formula; case; functional; remark; ³¹P principal hyperfine coupling constant (smallest in magnitude) [MHz]; intermediate-magnitude principal value of the ³¹P hyperfine tensor [MHz]; ³¹P principal hyperfine coupling constant (largest in magnitude) [MHz]
zinc-blende gallium(III) phosphide; defect pair of Mg substituting for Ga and a P monovacancy, charge -3, spin 1/2, about Cs symmetry, nucleus: P with 4 Ga at 2.35 to 2.45 Å, 2.45 Å from the atom with the most spin, mean of 2 alike; DFT-HSE06; the isotropic part lacks core polarization; 23.1; 24.2; 35.0